ωB97M-V/SMD//B3LYP-D4 with no outer waters run on [PtCl3(OH)3]²⁻ dianion in the aqueous phase, octahedral, singlet finished: lowest Wiberg bond order from Pt to Cl = 0.44, highest Wiberg bond order from Pt to Cl = 0.45, lowest Wiberg bond order from Pt to hydroxide = 0.48, highest Wiberg bond order from Pt to hydroxide = 0.49